{"formula": "ZrFe₄Al₈", "sg": "I4/mmm", "case": "at 5 GPa", "xc": "DFT-r2SCAN", "bulk modulus [GPa]": 153}
{"formula": "Nb₅MoSn₂", "sg": "P4̄m2", "case": "-2% biaxial strain in the (001) plane", "xc": "PET-OMat-S (machine-learned potential)", "average volume per atom [Å³/atom]": 18.0}
{"formula": "RbAlS₂", "sg": "Immm", "xc": "DFT-r2SCAN", "hole conductivity effective mass (directional harmonic mean) [m0]": 1.313, "median optical transition energy E_med [eV]": 7.783}
{"formula": "SrCr2O5", "sg": "P21/m", "xc": "HSEsol", "net magnetization [μB per atom]": 0.00}
{"formula": "Au₂Ag₃", "sg": "I4/mmm", "xc": "SCAN", "density of states within about 0.2 eV of the Fermi energy [states/eV per atom]": 0.279}
{"formula": "PdNi₃Au₃In₃", "sg": "P3m1", "case": "-0.8% biaxial strain in the (0001) plane", "xc": "DFT-PBEsol", "density of states within about 0.2 eV of the Fermi energy [states/eV per atom]": 0.505, "E_strain [meV atom⁻¹]": 1.695, "direction-averaged in-plane stress σ_ip (positive for tension) [GPa]": -1.968}
{"formula": "GaBN₂", "sg": "R3m", "xc": "PET-OMAD-S (machine-learned potential)", "elastic stiffness c44 [GPa]": 139.2, "ν_H": 0.264, "empirical Vickers hardness estimate [GPa]": 20.48, "v_L (polycrystal) [km/s]": 8.966, "S-wave velocity of the polycrystalline material [km/s]": 5.079, "θ_D from elastic constants [K]": 821.7}
{"formula": "C₁₀H₆Cl₂N₂O₄", "sg": "P1̄", "case": "+2% biaxial strain in the (001) plane", "xc": "rVV10", "calculated minimum direct energy gap [eV]": 1.342}
{"formula": "Ga4TeSe3", "sg": "P63mc", "case": "+1% uniaxial strain along [1-100]", "xc": "HSE06@PBE", "calculated minimum direct energy gap [eV]": 0.987}
{"formula": "Cd₂Pb₃Sn₃S₈", "sg": "Pmm2", "xc": "DFT-r2SCAN", "lattice parameter a [Å]": 4.086, "b lattice parameter [Å]": 11.61, "unit-cell parameter c [Å]": 8.226, "volumetric mass density [g cm⁻³]": 6.207, "average distance from each atom to its closest neighbor [Å]": 2.815, "shortest Sn–X distance (X in the first shell) [Å]": 2.791}
{"formula": "PtZn₇Ag", "sg": "Fmm2", "xc": "DFT-PBEsol", "density of states within about 0.2 eV of the Fermi energy [states/eV per atom]": 0.245}
{"formula": "C₆H₁₄AgN₄O₁₂", "sg": "P1̄", "xc": "rVV10", "remark": "doubtful: the average over energy may be far from the value at the Fermi level itself, and can even change the other way", "density of states within about 0.4 eV of the Fermi energy [states/eV per atom]": 0.105}
{"formula": "InGa₄P₂As₃", "sg": "Imm2", "case": "-4.5% biaxial strain in the (001) plane, other dimensions held", "xc": "DFT-PBEsol", "hole conductivity effective mass (directional harmonic mean) [m0]": 0.161, "E_strain [meV atom⁻¹]": 52.76, "direction-averaged in-plane stress σ_ip (positive for tension) [GPa]": -9.007}
{"formula": "TaNbIr", "sg": "Fmmm", "xc": "DFT-r2SCAN", "density of states within about 0.2 eV of the Fermi energy [states/eV per atom]": 0.817}
{"formula": "InAl₇As₇P", "sg": "Cm", "case": "+1.5% biaxial strain in the (100) plane", "xc": "DFT-r2SCAN", "calculated minimum direct energy gap [eV]": 1.879}
{"formula": "Rb₄O₈ICl₃", "sg": "Imm2", "case": "+2% uniaxial strain along [010]", "xc": "DFT-r2SCAN", "conduction-band effective mass [m0]": 0.86}
{"formula": "scheelite-type YVO4", "sg": "I41/a", "case": "at 3 GPa", "experimental value": "YVO4 (I41/amd) at ambient pressure: optical gap 4.0 eV (absorption edge, approximate)", "xc": "r²SCAN0", "calculated VBM–CBM gap [eV]": 5.56}
{"formula": "KMnCl3", "sg": "Pm-3m", "case": "-3% biaxial strain in the (111) plane", "experimental value": "unstrained KMnCl3 (orthorhombic, Pnma): ordered moment 3.78 μB (for Mn, 1.4 K)", "xc": "r²SCAN+rVV10", "largest on-site spin moment [Bohr magnetons]": 4.428, "E_strain [meV atom⁻¹]": 9.818, "direction-averaged in-plane stress σ_ip (positive for tension) [GPa]": -2.225}
{"formula": "TaIr₇", "sg": "Fm3̄m", "xc": "DFT-HSE06", "calculated VBM–CBM gap [eV]": 0.00}
{"formula": "Ba₂Ag₄Sn₃As", "sg": "P4̄m2", "xc": "DFT-PBEsol", "density of states within about 0.2 eV of the Fermi energy [states/eV per atom]": 0.424}
{"formula": "V₃Cr₃Sb₂", "sg": "R32", "xc": "DFT-r2SCAN", "average volume per atom [Å³/atom]": 14.0}
{"formula": "Ag₂ZnSiO₄", "sg": "Pc", "case": "+1.6% biaxial strain in the (001) plane, other dimensions held", "xc": "DFT-r2SCAN", "average distance from each atom to its closest neighbor [Å]": 1.862, "shortest Si–X distance (X in the first shell) [Å]": 1.641, "d_max from Si to its first coordination shell [Å]": 1.651}
{"formula": "La₆GeSb₂", "sg": "Amm2", "xc": "mBEEF", "calculated VBM–CBM gap [eV]": 0.00}
{"formula": "C₄H₆O₂Se₂", "sg": "P1̄", "case": "on the lattice of C4H6O2S2", "xc": "RS-DDH+SOC", "calculated VBM–CBM gap [eV]": 3.49}